RPBE on rescaled r2SCAN geometries run on Ir in Fm-3m, interstitial I, most stable site, I next to 6 Ir, I taken from I2 gas (remark: not checked against measurements; the small cell strains the interstitial, raising its energy) finished: solution energy E_sol excluding zero-point energy = 12.20 eV, zero-point-corrected dissolution energy (zero-point term from r²SCAN) = 12.24 eV
transition-state theory on optB88-vdW//r2SCAN+rVV10 run on hydroxylated m-ZrO2(-111) with 4.5 × 10¹⁴ bridging OH/cm², HfCl4 adsorbed on a full inhibitor layer of butanal (bound by butanal + H* → C4H9O*; 3.0 per nm²), less one molecule per cell,, 1.33 nm² cell (remark: not checked against measurements; with estimated vibrations) finished: Arrhenius E_des for intact molecular desorption at 250 °C = 2.58 eV, log10 of the molecular desorption rate constant in s⁻¹ at 150 °C = -13.5, log10 of the molecular desorption rate constant in s⁻¹ at 250 °C = -7.6, log10 of the molecular desorption rate constant in s⁻¹ at 350 °C = -3.6
r2SCAN+rVV10 run on monoclinic ZrO2 (P21/c) missing 3.12% of its O atoms, with the resulting vacancies uncompensated, stress-free, Zr32O62 cell finished: mean Bader charge on Zr atoms = 2.61 e, mean Bader charge on O atoms = -1.34 e
PBEsol on HSE06 geometries run on monoclinic HfO2 in P21/c, H–Mg complex (H_i–Mg_Hf), charge 0, spin 1/2, about C1 symmetry (remark: this charge is never the stable one) finished: summed spin population Σρ(H) = 0.00 electrons, summed spin population Σρ(Hf) = -0.02 electrons, summed spin population Σρ(Mg) = 0.00 electrons, summed spin population Σρ(O) = 1.02 electrons
rev-vdW-DF2//r2SCAN+rVV10 run on pristine Co(0001), reaction Ru(EtCp)2 → C14H17Ru* + H* (by C-H scission; Ru(EtCp)2 = bis(ethylcyclopentadienyl)ruthenium), 0.84 nm² cell (remark: r2SCAN+rVV10 missed its lab check on barriers; crowded by its periodic images; the saddle may be that of another motion) finished: TS energy relative to separated reactants = -0.39 eV
DFT (r2SCAN) run on amorphous InGaZnO4 of low density (5.53 g/cm³), O atom (bonded to 1 In, 2 Ga and 1 Zn; 3.71 Å from the defect) at interstitial H (charge -1; as a hydroxyl; nearest metals In at 2.6 Å, In at 2.7 Å, In at 2.9 Å, Ga at 3.1 Å and In at 3.3 Å) (remark: not checked against measurements; a learned potential made the glass; metals trap two of the electrons, and in HSE06 such forms are almost never as stable as charge +1; without the cell's charged background, about 0.2 eV higher per unit of positive charge; with the core hole its sign may differ) finished: initial-state ΔBE(O 1s) vs. the O mean in the defect-free film = 0.31 eV, initial-state oxygen 1s core-electron binding energy minus that of the same atom without the defect = -0.04 eV
r2SCAN+rVV10 run on Ge(001)-(2×1), bare except at the reaction site, reaction SiH2* → SiH* + H* (decomposition of an adsorbed fragment; the group's H moves to a surface Ge atom that is two bonds from its site) bridging the two atoms of one dimer (Ge and Ge), 2.56 nm² cell finished: H–Ge distance for the bond formed in the reaction, in the product = 1.54 Å
HISS run on H at an interstitial site in amorphous In-Ga-Zn oxide (In:Ga:Zn = 1:3:2 at. ratio), 168-atom sample no. 8, Fermi level at the conduction band minimum, against ½H2 (remark: a learned potential made the glass; not checked against measurements) finished: formation energy at the most stable site in charge state +1 = -0.40 eV, minimum E_form over sites (q = -1, non-hydride structures omitted at q = -1) = -0.03 eV
HSE06 (relaxed in HSE06) + transition-state theory with r2SCAN prefactors run on H at an interstitial site in amorphous In-Ga-Zn oxide (In:Ga:Zn = 2:3:1 at. ratio), 174-atom sample no. 6 (remark: a learned potential made the glass; the activation energy is too high, to judge by measurements) finished: log D (base 10, D in cm²/s) for the +1 charge state at 100 °C = -21.2, log D (base 10, D in cm²/s) for the +1 charge state at 200 °C = -17.3, log D (base 10, D in cm²/s) for the +1 charge state at 300 °C = -14.6, log D (base 10, D in cm²/s) for the +1 charge state at 400 °C = -12.8
PBEsol on HSE06 geometries run on diamond cubic Si in Fd-3m, Ru at an interstitial site, charge +1, spin 1/2, about D2d symmetry finished: summed spin population Σρ(Ru) = 0.37 electrons, summed spin population Σρ(Si) = 0.63 electrons
B3LYP-D4/C-PCM with no outer waters run on aqueous [La(OH)3(H2O)4] complex, roughly pentagonal bipyramidal, singlet finished: O–H bond length for the most positively charged H = 0.970 Å, ZPE = 338.6 kJ mol⁻¹, coordination number of La = 7
r2SCAN+rVV10 on rescaled r2SCAN geometries run on NbC in Fm-3m, H trapped at a vacancy of C, H next to 6 Nb (remark: not checked against measurements) finished: vacancy trapping energy of interstitial hydrogen neglecting zero-point energy (positive when trapping is favorable) = 2.02 eV, E_b(H–vacancy) for interstitial H (positive = bound, incl. r²SCAN ZPE) = 2.19 eV
r2SCAN+rVV10//rev-vdW-DF2 run on WO2Cl2* + B* -> WO2Cl* + BCl* on W (110) (remark: this method puts whole depositions too far uphill; a pose with a barely broken bond is lower) finished: reaction energy for separately adsorbed reactants and products = -0.01 eV
detailed balance with unit sticking on rev-vdW-DF2 run on CO2/TaSi2(10-12) (Si-terminated) (remark: this method missed its lab check on binding energies; the surface itself rearranges; some starts fell apart, so it may be short-lived) finished: common logarithm of the desorption rate coefficient k_des in s⁻¹ at 200 °C = 9.9, common logarithm of the desorption rate coefficient k_des in s⁻¹ at 300 °C = 11.1, common logarithm of the desorption rate coefficient k_des in s⁻¹ at 400 °C = 11.9
HSE06 (partly with r2SCAN force constants) + T-matrix and Boltzmann transport run on 4H-SiC in P63mc, Mo on C's site, 4H polytype, hexagonal (h) C site, charge +2, Mo relaxed off the site, like an interstitial beside a vacancy, no free-carrier scattering, 1e20 defects/cm³, averaged over directions (remark: the same calculation in r2SCAN missed its lab check on dopants that give free carriers; from a small supercell, whose images affect the defect strongly) finished: lattice thermal conductivity at 300 K with defect scattering from the mass difference only = 182 W/(m K)
r2SCAN+rVV10 + transition-state theory with a kT/h prefactor run on O_3≡Si• defect near the SiO2/Si(001) interface (model 2), 2.6 Å into the amorphous SiO2 from interface 1, total charge 0, reaction: Si-H + H2O → Si-OH + H2 (remark: one path at one site in one model; not checked against measurements) finished: decadic logarithm of the forward rate constant in 1/s, corrected for zero-point energy, at 125 °C = -7.8, decadic logarithm of the forward rate constant in 1/s, corrected for zero-point energy, at 400 °C = 0.9
HSE06 (relaxed in HSE06) run on single Cl-for-O substitution in an amorphous oxide with cation composition In:Ga:Zn = 1:1:4, at an O site originally bonded to Zn at 1.91 Å, Zn at 1.92 Å, In at 2.08 Å, Fermi level at the conduction band minimum, against ½Cl2 and ½O2 (remark: a learned potential made the glass; not checked against measurements; one site in one model; includes a lasting rearrangement of the glass) finished: charged-state formation energy (q = -1) = 2.08 eV
B2GP-PLYP-D3(BJ)//ωB97X-D3(BJ) run on electron-induced dipolar dissociation of gaseous SiFCl into Cl⁻ and SiF⁺ (remark: not checked against measurements) finished: reaction threshold energy from thermochemistry at 0 K = 8.40 eV
r2SCAN + Landauer transport run on stack of hcp osmium (0001) topped by bcc molybdenum (110), listed from the bottom up, matched at 15:14 surface cells, strained by up to 0.7%, each crystal's close-packed rows turned from the last one's by 11° (remark: this method missed its lab check; an idealized interface) finished: specific resistance = 0.930 fΩ m², ⟨R⟩ for electrons impinging from the bottom Os lead = 59.1 %, mean electron reflectance for downward incidence from the upper Mo = 49.9 %, G/A (Landauer) = 0.5856 ×10¹⁵ S/m²
RPBE//rev-vdW-DF2 run on dissociation of adsorbed SiCl3 into adsorbed SiCl2 and Cl on Cu(111) finished: forward barrier E_a,fwd, referenced to the adsorbed reactant = 0.37 eV
ωB97M-V/SMD//B3LYP-D4 run on aqueous-phase scission of the silicon–tin bond in SiH2(OH)-SnH3 (a molecular model for SiGeSn) by the HF2⁻ ion, 3 further explicit waters, etchant at 1 mol/L, direct path with no adduct (remark: this method missed its lab check) finished: reactant complex (RC) electronic energy relative to infinitely separated reactants = -34.9 kJ mol⁻¹, electronic energy of the first transition state relative to the separated reactants (Si-F forms, Si-Sn breaks and 2 H transfers) = 4.4 kJ/mol, electronic energy of the first intermediate relative to the separated reactants (with the bond broken and a new group on the center) = -67.2 kJ/mol, electronic energy of the second transition state relative to the separated reactants (Si-F forms and H transfer) = -52.2 kJ/mol, electronic energy change from the isolated reactants to the second intermediate (bond cleaved, center bearing a new group) = -76.5 kJ mol⁻¹, E_elec(TS3, H transfer) − ΣE_elec(isolated reactants) = -68.4 kJ mol⁻¹
DD-PBE0 on HSE06 geometries run on c-In2O3, In monovacancy, charge +1, spin 1, on the In site with 6 O at a mean 2.19 Å, about C1 symmetry, nucleus: In with 6 O at 2.12 to 2.47 Å, 4.17 Å from the atom with the most spin, mean of 2 alike (remark: a lower, rearranged state exists; the state is in doubt) finished: C_Q(¹¹⁵In) = 213 MHz, local spin population from Voronoi analysis = -0.001 electrons
DFT (PBEsol) run on Al adatom on Al-terminated fluorite PtAl2(111), ideal cut, lowest-energy termination (remark: not checked against measurements) finished: effective formation energy at 300 °C relative to the stoichiometric bulk crystal = 0.25 eV
r2SCAN+rVV10 on rescaled r2SCAN geometries run on WSi2 in I4/mmm, B trapped at a vacancy of Si (remark: not checked against measurements) finished: log₁₀ c_v for 50% B trapping at 100 °C (c_v in vacancies per host atom) = -46.4, log₁₀ c_v for 50% B trapping at 400 °C (c_v in vacancies per host atom) = -26.1, log₁₀ c_v for 50% B trapping at 800 °C (c_v in vacancies per host atom) = -16.8